DFT results

YAuC2 (Amm2) was studied in HISS, where its theoretical band gap equals 0.0 eV. MnIn$_2$S$_2$Se$_2$ (No. 1) (in the MnGa$_2$S$_2$Se$_2$ lattice) was studied in r2SCAN+rVV10, where its theoretical band gap equals 1.3 eV. Na$_2$MgSiSe$_4$ (No. 121) was studied in HSE06, where its theoretical band gap equals 3.1 eV. Within rev-vdW-DF2, Au$_2$InAlS$_2$Se$_2$ (No. 1) is found to have a theoretical band gap of 1.1 eV.